Simulation summary

orthorhombic perovskite YInO3 by r²SCAN → magnetization M 0.00 Bohr magnetons per atom
barium tin oxide Ba2SnO3 (P21/c) by r²SCAN → magnetization M 0.00 Bohr magnetons per atom
rubidium actinium gold sulfide Rb3Ac2AuS4 (P21/c) by r²SCAN → magnetization M 0.00 Bohr magnetons per atom
ZnNi3O7 (R-3) by r2SCAN+U → magnetization M 0.00 Bohr magnetons per atom
Ba2Mg2As2S (R-3m) by r2SCAN+rVV10 → magnetization M 0.00 Bohr magnetons per atom
hafnium ruthenium telluride HfRuTe (F-43m) by r2SCAN+rVV10 → magnetization M 0.00 Bohr magnetons per atom
Ni5CuZnGa2As (R3m) by r2SCAN+rVV10 → magnetization M 0.00 Bohr magnetons per atom
AgInS2 (Pna21) by HSE06 → magnetization M 0.00 Bohr magnetons per atom
cesium strontium tantalum oxide Cs7Sr4Ta6O20 (I4/mmm) by r2SCAN+rVV10 (remark: the magnetic order is undecided) → magnetization M 0.02 Bohr magnetons per atom
Rh-Bi compound Rh3Bi4 (C2/m) by r²SCAN → magnetization M 0.00 Bohr magnetons per atom
Re6RuCN2 (P-6m2) by r²SCAN → magnetization M 0.00 Bohr magnetons per atom
La-Mn-Pt compound LaMn7Pt24 (Pm-3m) by r²SCAN → magnetization M 1.02 Bohr magnetons per atom